FrCuS (space group Cmcm) | PBEsol | Debye temperature Θ$_D$ from the average sound velocity 114.0 K
triclinic ordered InTe$_{0.5}$S$_{2.5}$ (space group P1) | WC (remark: doubtful) | harmonic average of the effective mass of holes over crystal directions 2.160 mₑ